Calculated properties

Formula & Space group & Method & Result \\
\hline
K2Tl2Te2S & C2/m & r²SCAN+rVV10 & Tl 6s PDOS at EF (states/eV/Tl atom) 0.027; Tl 6p PDOS at EF (states/eV/Tl atom) 0.007; Te 5s PDOS at EF (states/eV/Te atom) 0.001; Te 5p PDOS at EF (states/eV/Te atom) 0.076; S 3p PDOS at EF (states/eV/S atom) 0.006 \\
Sc8PdZn2 & C2/m & r²SCAN & Sc 3d PDOS at EF (states/eV/Sc atom) 0.90; Pd 4d PDOS at EF (states/eV/Pd atom) 0.37; Zn 3d PDOS at EF (states/eV/Zn atom) 0.020 \\
AgPuTiS4 & Imma & r²SCAN & Ag 4d PDOS at EF (states/eV/Ag atom) 0.010; Pu 6d PDOS at EF (states/eV/Pu atom) 0.044; Pu 5f PDOS at EF (states/eV/Pu atom) 2.25; Ti 3d PDOS at EF (states/eV/Ti atom) 0.48; S 3p PDOS at EF (states/eV/S atom) 0.030 \\
CrRh6Cu & P4/mmm & r²SCAN & Cr 3d PDOS at EF (states/eV/Cr atom) 0.84; Rh 4d PDOS at EF (states/eV/Rh atom) 1.06; Cu 3d PDOS at EF (states/eV/Cu atom) 0.38 \\
Mg2Ag5 & C2/c & r²SCAN & Ag 4d PDOS at EF (states/eV/Ag atom) 0.030 \\
Pd6Ga2P & P-62m & r²SCAN & Pd 4d PDOS at EF (states/eV/Pd atom) 0.23; Ga 4s PDOS at EF (states/eV/Ga atom) 0.092; Ga 4p PDOS at EF (states/eV/Ga atom) 0.32; P 3p PDOS at EF (states/eV/P atom) 0.46 \\
V2WAl & P4/mmm & r²SCAN & V 3d PDOS at EF (states/eV/V atom) 0.85; W 5d PDOS at EF (states/eV/W atom) 0.24; Al 3p PDOS at EF (states/eV/Al atom) 0.054 \\
NiRh4In5 & P4/mmm & r²SCAN & Ni 3d PDOS at EF (states/eV/Ni atom) 0.61; Rh 4d PDOS at EF (states/eV/Rh atom) 0.48; In 5s PDOS at EF (states/eV/In atom) 0.023; In 5p PDOS at EF (states/eV/In atom) 0.19 \\
calcium monocarbide & C2/m & r²SCAN+rVV10 & Ca 3d PDOS at EF (states/eV/Ca atom) 0.54; C 2p PDOS at EF (states/eV/C atom) 0.20 \\
AgSe2 & C2/m & r²SCAN+rVV10 & Ag 4d PDOS at EF (states/eV/Ag atom) 0.041; Se 4p PDOS at EF (states/eV/Se atom) 0.22 \\
ScRhGe & P4/nmm & r²SCAN & Sc 3d PDOS at EF (states/eV/Sc atom) 0.62; Rh 4d PDOS at EF (states/eV/Rh atom) 0.25; Ge 4s PDOS at EF (states/eV/Ge atom) 0.010; Ge 4p PDOS at EF (states/eV/Ge atom) 0.30 \\
LaRhSn & P-62m & r²SCAN & La 5d PDOS at EF (states/eV/La atom) 0.86; La 4f PDOS at EF (states/eV/La atom) 0.12; Rh 4d PDOS at EF (states/eV/Rh atom) 0.60; Sn 5s PDOS at EF (states/eV/Sn atom) 0.024; Sn 5p PDOS at EF (states/eV/Sn atom) 0.72 \\